| Crystal | Method | Remark | log₁₀ of the forward rate constant kf (s⁻¹) at 200 °C | log₁₀ of the forward rate constant kf (s⁻¹) at 300 °C | log₁₀ of the forward rate constant kf (s⁻¹) at 400 °C | log10 of the site-normalized backward rate constant in s⁻¹ at unit coverages, 300 °C |
|---|---|---|---|---|---|---|
| bond scission of adsorbed CCCCHO that gives CCCCO* and H* on ruthenium (10-11) | harmonic transition-state theory on optB88-vdW//rev-vdW-DF2 | the same calculation in rev-vdW-DF2 missed its lab check on barriers | 5.5 | 6.9 | 7.9 | 7.0 |
| scission of surface-bound CCCHCHCCC into surface-bound CCHCHCC and C2 on Mo(110) | harmonic transition-state theory on optB88-vdW//rev-vdW-DF2 | the same calculation in rev-vdW-DF2 missed its lab check on barriers; the saddle has no imaginary mode on a rigid slab | 2.5 | 4.3 | 5.6 | -1.1 |
| bond scission of adsorbed NH2N that gives NH2* and N* on iridium (211) | harmonic transition-state theory on rev-vdW-DF2 | this method missed its lab check on barriers | 6.4 | 7.5 | 8.2 | -6.0 |
| cyclo[C(CH)CHCHCHCH]* + * → cyclo[C(C)CHCHCHCH]* + H* over Rh(211) | harmonic transition-state theory on r2SCAN+rVV10//rev-vdW-DF2 | the same calculation in rev-vdW-DF2 missed its lab check on barriers; the slab's lower magnetic state isn't used | 11.8 | 12.0 | 12.2 | 7.2 |